Calculated properties

According to r2SCAN, hexagonal WSi₂N₄ in P6₃/mmc, no. 194 has an EPC constant λ at a p-type doping level of 0.1 holes/atom (r2SCAN) of 1.22, an Allen–Dynes log-average phonon frequency (0.1 holes/atom, r2SCAN) of 29.2 meV, an anisotropic Tc at a doping of 0.1 holes per atom (r2SCAN) of 30.7 K and a r2SCAN Tc for p-type doping of 0.1 holes per atom of 31.8 K.
According to r2SCAN, beta-GaSe has an EPC constant λ at a p-type doping level of 0.1 holes/atom (r2SCAN) of 0.46, an Allen–Dynes log-average phonon frequency (0.1 holes/atom, r2SCAN) of 9.6 meV, an anisotropic Tc at a doping of 0.1 holes per atom (r2SCAN) of 1.0 K and a r2SCAN Tc for p-type doping of 0.1 holes per atom of 0.8 K.